Calculated properties

[DFT-PBEsol] YCu4As2(100) surface (P42/mnm), film thickness 7.3 Å: work function Φ = 4.66 eV
[r²SCAN+rVV10] VNiGe (Pnma), (110) surface, 9.3 Å film: work function Φ = 4.40 eV
[DFT (r2SCAN)] SrPtZn, (10-10) film, about 12 Å thick (on the ordered crystal's own axes), with La for the outermost Sr: work function Φ = 2.44 eV
[DFT-PBEsol] Nb4W3Mo4, (110)-oriented film, ≈9-Å-thick layer with the outermost W substituted by Co, indices in the ordered crystal's lattice basis: work function Φ = 4.20 eV